{"compound": "ordered Cd₀.₇₅Hg₀.₂₅Te", "space_group": "P4̄3m, no. 215", "method": "optB88-vdW", "highest zone-centre vibration of the computed cell [cm⁻¹]": 137.9, "energy of mixing from CdTe and HgTe in the F-43m structure [meV/atom]": 3.189}
{"compound": "HfZrO4", "space_group": "I41/a", "method": "MACE-MPA-0+D3(BJ) (machine-learned potential)", "highest zone-centre vibration of the computed cell [cm⁻¹]": 694.2, "energy of mixing from ZrO2 and HfO2 in the P42/nmc structure [meV/atom]": 0.817}
{"compound": "ordered Hf₀.₅Zr₀.₅Ge₀.₅Si₁.₅N₄", "space_group": "Pm, no. 6", "method": "PET-MAD-S 1.6 (machine-learned potential)", "highest zone-centre vibration of the computed cell [cm⁻¹]": 1010}
{"compound": "ordered Al₀.₅Ga₀.₅P₀.₅As₀.₅", "space_group": "Cm, no. 8", "method": "SevenNet-0 (machine-learned potential)", "highest zone-centre vibration of the computed cell [cm⁻¹]": 379.2, "energy of mixing from Ga2PAs and Al2PAs in the P3m1 structure [meV/atom]": -4.489}